DFT results

According to hybrid DFT (HSE06), Pca2₁ HfO₂ with 3.12% Ta on cation sites and 1.56% N on anion sites (cell and ions relaxed to zero stress, single Hf₃₁TaO₆₃N SQS cell, single-domain state, 1 along the long axis, 3 along P measured from the fluorite phase) (remark: not checked against measurements) has a piezoelectric constant e33 of -1.28 C/m², a piezoelectric constant e31 of -2.01 C/m², a piezoelectric constant e32 of -1.47 C/m², a piezoelectric constant e15 of -0.34 C/m² and a piezoelectric constant e24 of 0.57 C/m².
At the DFT-LDA level, polar orthorhombic (Pca21) HfO2 with Si on 3.12% of the cation sites and Sn on 3.12% of the cation sites (stress-free, one quasi-random Hf30SiSnO64 cell, single domain, axis 1 the long one and 3 along the polarization as counted from fluorite) (remark: not checked against measurements) shows a piezoelectric constant e33 of -1.69 C/m², a piezoelectric constant e31 of -1.95 C/m², a piezoelectric constant e32 of -1.60 C/m², a piezoelectric constant e15 of -0.34 C/m² and a piezoelectric constant e24 of 0.74 C/m².
At the DFT (PBEsol) level, wurtzite GaN with In on 16.7% of the cation sites ((0001) film at -2% biaxial strain, one quasi-random Ga40In8N48 cell, single domain) (remark: not checked against measurements) shows a piezoelectric constant e33 of 0.61 C/m², a piezoelectric constant e31 of -0.66 C/m², a piezoelectric constant e15 of -0.42 C/m² and a piezoelectric constant e31,f of a clamped film of -0.82 C/m².
According to DFT-LDA, Gd–Sc co-doped polar o-phase HfO₂ (Pca2_1) with Gd on 3.12% and Sc on 3.12% of cation sites, compensated by vacancies on 1.56% of O sites (cell and ions relaxed to zero stress, single Hf₃₀GdScO₆₃ SQS cell, single-domain state, 1 along the long axis, 3 along P measured from the fluorite phase) (remark: not checked against measurements) has a piezoelectric constant e33 of -1.37 C/m², a piezoelectric constant e31 of -1.08 C/m², a piezoelectric constant e32 of -1.23 C/m², a piezoelectric constant e15 of -0.12 C/m² and a piezoelectric constant e24 of 0.71 C/m².
According to DFT-LDA, ZrO₂:Gd (Pca2₁, 6.25% cation-site substitution, 1.56% of O sites vacant for charge balance) (coherently strained (001) film, 0% biaxial, disorder represented by one Zr₃₀Gd₂O₆₃ quasirandom cell, single ferroelectric domain, 1-axis long, 3-axis parallel to the fluorite-referenced polarization) (remark: not checked against measurements) has a piezoelectric constant e33 of -1.32 C/m², a piezoelectric constant e31 of 0.36 C/m², a piezoelectric constant e32 of -1.50 C/m², a piezoelectric constant e15 of 0.07 C/m² and a piezoelectric constant e24 of 0.97 C/m².
At the r2SCAN+rVV10 level, lutetium-doped wurtzite AlN (8.33% of cation sites) ((0001) film, +2% epitaxial strain, one Al₄₄Lu₄N₄₈ SQS supercell, single-domain state) (remark: not checked against measurements) shows a piezoelectric constant e33 of 2.15 C/m², a piezoelectric constant e31 of -0.55 C/m², a piezoelectric constant e15 of -0.17 C/m² and a piezoelectric constant e31,f of a clamped film of -1.42 C/m².
According to DFT (r2SCAN), ZrO₂:La (Pca2₁, 6.25% cation-site substitution, 1.56% of O sites vacant for charge balance) (coherently strained (111) film, +2% biaxial, disorder represented by one Zr₃₀La₂O₆₃ quasirandom cell, single ferroelectric domain, 1-axis long, 3-axis parallel to the fluorite-referenced polarization) (remark: not checked against measurements) has a piezoelectric constant e33 of -1.83 C/m², a piezoelectric constant e31 of -3.54 C/m², a piezoelectric constant e32 of -2.73 C/m², a piezoelectric constant e15 of -0.52 C/m² and a piezoelectric constant e24 of 0.69 C/m².
According to DFT (r2SCAN), ZrO₂:Mg (Pca2₁, 3.12% cation-site substitution, 1.56% of O sites vacant for charge balance) (coherently strained (001) film, +1% biaxial, disorder represented by one Zr₃₁MgO₆₃ quasirandom cell, single ferroelectric domain, 1-axis long, 3-axis parallel to the fluorite-referenced polarization) (remark: not checked against measurements) has a piezoelectric constant e33 of -1.65 C/m², a piezoelectric constant e31 of -2.45 C/m², a piezoelectric constant e32 of -1.96 C/m², a piezoelectric constant e15 of -0.43 C/m² and a piezoelectric constant e24 of 0.62 C/m².